First-principles data

Crystal & Space group & Method & Remark & Magnetization M [Bohr magnetons per atom] \\
\hline
Ag$_{2}$Te$_{3}$S & Cc & HSE06 hybrid DFT & - & 0.00 \\
Hg$_{4}$CdTeSe$_{4}$ & I$\bar{4}$ & HSE06 hybrid DFT & - & 0.00 \\
Pr$_{2}$CrN$_{3}$ & Immm & r²SCAN+rVV10 & 4f moments left out & 0.00 \\
AgTa$_{2}$F$_{12}$ & P$\bar{1}$ & r²SCAN+D4 & the magnetic order is undecided & 0.07 \\
AgCuHgSnSe$_{4}$ & I$\bar{4}$ & r²SCAN+rVV10 & - & 0.00 \\
HfTi$_{2}$As & P4$_{2}$/n & DFT (PBEsol) & - & 0.00 \\
ThTi2O6 & C2/c & HSE06 hybrid DFT & - & 0.00 \\
Sr$_{2}$RuNbO$_{6}$ & I4/m & r2SCAN meta-GGA & - & 0.10 \\
Zn$_{5}$Se$_{4}$S & I$\bar{4}$ & r²SCAN+rVV10 & - & 0.00 \\
potassium hexachloromolybdate(III) & P2$_{1}$/c & r²SCAN+U+rVV10 & - & 0.00 \\
HgInGaSe$_{4}$ & I$\bar{4}$ & r²SCAN+rVV10 & - & 0.00 \\
Sr2Au5Sn3 & Ibam & r2SCAN meta-GGA & - & 0.00 \\